Simulation summary

MACE-MPA-0 (machine-learned potential) run on BaZrPbO5 in C2/c, monoclinic (remark: without LO-TO splitting) finished: highest Γ-point phonon frequency = 697 cm⁻¹
DFT-LDA run on Ru3Ge in P6_3/mmc, hexagonal (remark: without LO-TO splitting) finished: highest Γ-point phonon frequency = 265 cm⁻¹
MACE-MPA-0 (machine-learned potential) run on Na4SrCO in P-6m2, hexagonal (remark: without LO-TO splitting) finished: highest Γ-point phonon frequency = 391 cm⁻¹
GGA-PBEsol run on Sc4WMn5 in P4/mmm (remark: without LO-TO splitting) finished: highest Γ-point phonon frequency = 269 cm⁻¹